Calculated properties

[rev-vdW-DF2] Fe_5 cluster on monolayer MoTe2, before reaction with the surface (remark: the same calculation in r2SCAN+rVV10 missed its lab check; the flat form isn't level): E(heaped or upright) − E(flat-lying) = -0.43 eV
[rev-vdW-DF2] the reaction SiF4* → SiF3* + F* on Si-terminated MnP-type RhSi(011) (axes b < a < c) precovered with 15.2 Si per nm², 1.58 nm² cell (remark: this method missed its lab check on clean surfaces' barriers; it binds differently on the clean surface): transition-state destabilisation relative to the clean surface, both energies referenced to the gas (positive = less stable) = 0.12 eV
[DD-r2SCAN] cubic Sc2O3 (Ia-3), N on O's site, net spin 0 μB at charge +1 and 1 μB at charge 0: (+1/0) level relative to the valence band maximum = 2.12 eV, (+1/0) level's depth below the conduction band minimum = 4.59 eV
[binary-encounter-Bethe (BEB) theory on G0W0 levels//ωB97X-D3(BJ)] gaseous Si(SiH3), name: (silyl)silicon (remark: not checked against measurements): total electron impact ionisation cross-section at 8 eV = 0.00882 Å², total electron impact ionisation cross-section at 10 eV = 0.614 Å², total electron impact ionisation cross-section at 12 eV = 1.48 Å², total electron impact ionisation cross-section at 15 eV = 3.07 Å², total electron impact ionisation cross-section at 20 eV = 5.54 Å², total electron impact ionisation cross-section at 30 eV = 8.26 Å²
[rev-vdW-DF2] bare MgO(100), ordered monolayer of the amine C18H39N (R-NH2 → RNH2*, R = octadecyl), 3.79 molecules per nm², 1 per cell (remark: this kind of calculation missed its lab check; such tilts were far too large): θ_tilt of the chains (vs surface normal) = 50 degrees
[r2SCAN] Be at an Ta site in a-Ir45Ta55, site average (remark: not checked against measurements; a learned potential made the glass; only 2 sites gave a value): ΔE_sub, reference: bulk Be, bulk Ta = 0.10 eV
[PBE0-D3(BJ)/SMD//B3LYP-D4] the aqueous cleavage of the Si-N bond of Si(NH2)3-NH2 (a cluster model of silicon nitride) by HF2⁻, 2 further explicit waters, etchant at 1 mol/L, associative path (remark: this method missed its lab check; ωB97M-V's Si-N barriers are far below those from measured etch rates): Gibbs free energy barrier at 25 °C (largest rise from the reactants or any preceding minimum) = 47.0 kJ/mol, log10 of the Eyring rate constant per bond (s⁻¹) at 25 °C and 1 M etchant = 4.6
[DD-r2SCAN] cubic In2O3, point defect Os_In, on In bonded to 6 O at 2.18 Å on average, magnetization 2 μB per cell at charge +3 and 3 μB per cell at charge +2, not the lowest-energy form at charge +3 (remark: the host also self-traps holes; such barriers missed their lab check, and real ones can be far lower): classical hole-capture energy barrier from the crossing of the configuration-coordinate curves, initial charge +2 = 0.02 eV, E_b (Marcus), hole capture, q = +2 = 0.03 eV
[rev-vdW-DF2] reaction Ir(MeCp)(cod)* → Ir(cyclo[CCH2CH2CHCHCH2CH2CH])(MeCp)* + H* on Ir(111) precovered with 5.6 CO per nm², 1.61 nm² cell, cod: 1,5-cyclooctadiene: stretched C-H bond length in the TS geometry (bond breaking) = 1.70 Å, transition-state imaginary-mode wavenumber with immobile slab atoms, sign dropped = 838 cm⁻¹, transition-state net Bader charge of the adsorbate = 0.37 e, ΔE_ZPE‡ for the forward reaction = -0.23 eV
[ωB97M-V//r2SCAN+rVV10] otherwise bare InP(110), reaction SiH3* → SiH2* + H* (decomposition of an adsorbed fragment; the group's H moves to a surface P atom that is three or more bonds from its site, and its Si atom bonds to a surface In atom that is two bonds from its site) at two bonded surface atoms (In-SiH3 and P-H), 1.47 nm² surface cell (remark: not checked against measurements): net energy change on reaction, ΔE = 0.76 eV, reaction energy for forming the product at the most favourable site found = 0.40 eV
[r2SCAN] zinc-blende SiC, Te–vacancy pair moving on the Si sublattice, path: the lowest for long-range travel, charge 0 (remark: depends on the cell's size; not checked against measurements): E_m = 5.17 eV, volume of migration, defined as +∂E_m/∂p = 11.7 Å3, biaxial strain sensitivity of the activation energy for migration, (001) plane, tension positive, signed minimum over orientations = -352 meV/%, highest slope of migration energy vs. tensile biaxial strain in the (001) plane among hop orientations = -23 meV/%, minimum strain derivative of the migration barrier over orientations, uniaxial stress along [110] (tensile strain positive) = -192 meV/%, maximum strain derivative of the migration barrier over orientations, uniaxial stress along [110] (tensile strain positive) = 54 meV/%
[ωB97M-V/SMD//B3LYP-D4] transition state in the aqueous cleavage of the Ge-H bond of Ge(SiH3)3-H (a cluster model of SiGe) by HF with H3O⁺, 3 further explicit waters, etchant at 1 mol/L, its parts already together, direct path with no adduct; at this point: Ge-F forms, Ge-H breaks and 3 H transfers: Wiberg bond index (WBI) for the Ge-H bond to the departing group = 0.40, IAO partial charge of the central Ge = 0.12 e, q_IAO(leaving H) = -0.14 e, Wiberg bond order (WBO) of the forming germanium–fluorine bond = 0.20